Ta((CH3)3CN)(N(CH3)2)3(NH) adsorbed on N-terminated ε-TaN(10-11) by rev-vdW-DF2 => shortest bond from adsorbate Ta to surface N 2.34 Å, shortest bond from adsorbate Ta to surface Ta 3.06 Å, shortest bond from adsorbate N to surface Ta 2.12 Å, C-C bond length within the adsorbate 1.54 Å, longest Ta-N bond length within the adsorbate 2.26 Å, longest C-N bond length within the adsorbate 1.48 Å